First-principles data

| formula | space group | functional | absorption of a small sphere in water (400 to 700 nm) [μm²/μm³] | absorption of a small sphere in water (700 to 1350 nm) [μm²/μm³] |
|---|---|---|---|---|
| BaMgAs₂ | Fmm2 | r2SCAN+rVV10 | 7.8 | 3.7 |
| La2Pt3Zn6 | P-62m | r2SCAN | 20 | 4.1 |
| SnP2 | Pa-3 | r2SCAN | 8.5 | 4.5 |
| Sr₂Au₄Ge₃Sb | P-4m2 | r2SCAN | 20 | 7.1 |
| V₂MnB₂ | Immm | r2SCAN | 12 | 4.0 |
| Zr₅Ru₆Sn | Immm | r2SCAN | 8.4 | 3.6 |
| Y₂Pd₃PtAl₂ | P3m1 | r2SCAN | 27 | 4.6 |
| Ti₂Pd₂Au | Cmcm | r2SCAN | 12 | 5.4 |